Calculations on a full inhibitor layer of benzenethiol (bound by PhSH → C6H5S* + ½ H2) on pristine Cu(111) (A = 1.48 nm², θ = 5.4 molecules nm⁻²) with optB88-vdW//r²SCAN+rVV10 (remark: r2SCAN+rVV10 missed its lab check on layers' densities and losses; the full layer is bonded otherwise than a lone molecule) yield an average ΔE of reaction per molecule of -1.28 eV and a ΔE_rxn for re-adsorbing the most weakly bound molecule of -1.08 eV.
Calculations on the reaction OH* + APTES → C9H22NO3Si* + H2O (APTES = (3-aminopropyl)triethoxysilane) on amorphous SiO2 with 4.1 OH per nm² (1.45 nm² cell) with rev-vdW-DF2//r²SCAN+rVV10 (remark: not checked against measurements; one patch of a glass that a learned potential made; the slab has a lower form) yield a reaction energy from the separated reactants to the adsorbed products of -1.05 eV, a ΔE, separated reactants → separated products of -0.15 eV and a desorption energy E_des of the gas-phase product of 0.90 eV.
Calculations on the gas-phase reaction Co(acac)2 + H2 → CoH(acac) + Hacac (acac: acetylacetonato) with PBE0-D3(BJ) yield an imaginary frequency of the transition state (absolute value) of 842 cm-1, a R(H-H) at the transition state, bond breaking of 0.996 Å, a r‡(Co···O), breaking of 2.981 Å, a d_TS(O-H), forming bond of 1.247 Å and a d_TS(Co-H), forming bond of 1.672 Å.
Calculations on an inhibitor layer of benzenethiol (bound by PhSH → C6H5* + S* + ½ H2) on pristine Mo(110) (1.54 nm² periodic slab model) with optB88-vdW//r²SCAN+rVV10 (remark: r2SCAN+rVV10 missed its lab check on layers' densities and losses; the first product reacted further; this form may be reached only by further steps) yield a θ_sat, until sites run out or further molecules gain over 2.0 eV less than the first of 2.0 molecules per nm².